DFT results

rev-vdW-DF2 run on W2TiMoTe8 [P3m1], neutral Te vacancy (site 2 of 8), 36-atom cell finished: density of states N(E) averaged over approximately EF ± 0.4 eV = 0.377 states/eV per atom
DFT (PBEsol) run on Y8Sb3Te4 [#12], P_Te center (site 3 of 3), substitution level 1/8 finished: density of states N(E) averaged over approximately EF ± 0.4 eV = 0.438 states/eV per atom
hybrid DFT (HSE06) run on SrMg2Zn2 [I4/mmm], neutral Sr-on-Zn antisite, 25-atom cell finished: density of states N(E) averaged over approximately EF ± 0.4 eV = 0.502 states/eV per atom
DFT (PBEsol) run on Ni2AuIn2 [P4/mbm], Hg substituting for In, 1 in 12 finished: density of states N(E) averaged over approximately EF ± 0.4 eV = 0.538 states/eV per atom
HSEsol run on Zr5Pb3P [#193], neutral V_Pb center, periodic cell with 36 atoms finished: density of states N(E) averaged over approximately EF ± 0.4 eV = 0.503 states/eV per atom
r2SCAN+D3(BJ) run on 1T-TiTe2 [P-3m1], Sb substituting for Ti, 1 in 9 finished: density of states N(E) averaged over approximately EF ± 0.4 eV = 0.424 states/eV per atom
DFT (PBEsol) run on TaCo6Ge6 [#191] finished: density of states N(E) averaged over approximately EF ± 0.4 eV = 0.735 states/eV per atom, Voigt–Reuss–Hill shear modulus = 114.5 GPa, modulus of elasticity (Hill average) = 289.5 GPa, elastic constant C11 = 348.8 GPa, elastic constant C12 = 114.5 GPa, elastic constant C13 = 118.6 GPa
DFT (r2SCAN) run on Sn2Si6C5Ge3 [#6], neutral V_Ge center (site 3 of 3), periodic cell with 32 atoms finished: density of states N(E) averaged over approximately EF ± 0.4 eV = 0.142 states/eV per atom
r2SCAN+rVV10 run on ordered Ta0.5Nb0.5MoCo5Al [#44] finished: density of states N(E) averaged over approximately EF ± 0.4 eV = 0.800 states/eV per atom, excess enthalpy over a mechanical mixture of Amm2 TaMoCo5Al and Amm2 NbMoCo5Al = 0.106 meV/atom
DFT (PBEsol) run on Sn3Ge7Si2 [#5], neutral V_Ge center (site 6 of 6), periodic cell with 36 atoms finished: density of states N(E) averaged over approximately EF ± 0.4 eV = 0.230 states/eV per atom
AM05 run on ZrNb2N3 [R32], neutral C interstitial, 48-atom cell finished: density of states N(E) averaged over approximately EF ± 0.4 eV = 0.328 states/eV per atom
BLYP run on CaY2Al9 [#166], W_Ca center, substitution level 1/4 finished: density of states N(E) averaged over approximately EF ± 0.4 eV = 0.496 states/eV per atom